Computed values

r2SCAN, from the Fermi surface predicts that CaMgPt in Pnma has a mean plasma frequency of 4.29 eV.

r2SCAN+rVV10, from the Fermi surface gives CsMo4S8 in P-1 a mean plasma frequency of 1.40 eV.

r2SCAN, from the Fermi surface predicts that YNiSi₃ in Cmmm has a mean plasma frequency of 4.16 eV.

r2SCAN+rVV10, from the Fermi surface gives Zr₂BBr₂ in R-3m a mean plasma frequency of 3.58 eV.

r2SCAN, from the Fermi surface gives NaNiAs in P4/nmm a mean plasma frequency of 4.48 eV.

r2SCAN+rVV10, from the Fermi surface predicts that GeNb₃Te₃ in P6₃/m has a mean plasma frequency of 1.67 eV.

r2SCAN, from the Fermi surface predicts that CsNb3Sn5 in P6/mmm has a mean plasma frequency of 3.72 eV.

r2SCAN+rVV10, from the Fermi surface predicts that Cs₄Ni₆Sb₃As₃ in P-6m2 has a mean plasma frequency of 2.40 eV.

r2SCAN, from the Fermi surface predicts that Mn2ZnH in I-4m2 has a mean plasma frequency of 5.08 eV.

PBEsol, from the Fermi surface gives Nb₈Pd in Fmmm a mean plasma frequency of 6.25 eV.

r2SCAN, from the Fermi surface predicts that ScNi in Cmcm has a mean plasma frequency of 4.74 eV.

r2SCAN, from the Fermi surface gives Th₄Si₃Te₂ in P-3m1 a mean plasma frequency of 3.43 eV.

r2SCAN, from the Fermi surface predicts that TaWTe in P4/nmm has a mean plasma frequency of 3.70 eV.

r2SCAN, from the Fermi surface gives Cu₂MnSb in R-3m a mean plasma frequency of 5.15 eV.

r2SCAN, from the Fermi surface predicts that Sc₆RhTe₂ in P-62m has a mean plasma frequency of 1.99 eV.

r2SCAN, from the Fermi surface predicts that Sc₂W₂AlC₂N in P6₃/mmc has a mean plasma frequency of 1.44 eV.